binary-encounter-Bethe (BEB) theory on Hartree-Fock orbitals with an ωB97M-V threshold predicts that gaseous BH2 (name: boron dihydride) (remark: this method missed its lab check) has a peak electron-impact total ionization cross section (TICS) of 3.08 Å². r²SCAN+rVV10 on rescaled rev-vdW-DF2 geometries gives an F-atom adlayer on PtSi(011) (Si-terminated) (axes b < a < c, 5.1 F atoms/nm²) (remark: the same calculation in rev-vdW-DF2 missed its lab check on pure metals) an E_ads per F atom vs. gas-phase HF − ½ H₂, negative when exothermic of -2.05 eV. DFT-r2SCAN predicts that N at an interstitial site in cubic InAl₃As₄ [P4̄3m] (an ordered alloy) has a Bader charge on N for defect charge state q = 0 of -1.99 e, a Bader charge on N for defect charge state q = -1 of -1.99 e and a Bader charge on N for defect charge state q = -3 of -2.31 e. RPBE//rev-vdW-DF2 predicts that SiH₂I₂* → SiH₂I* + I* over Si-terminated CoSi₂(111) in the presence of 3.6 CO per nm² (1.12 nm² cell) (remark: not checked against measurements) has a surface reaction energy ΔE, each adsorbate in its own cell of -0.26 eV.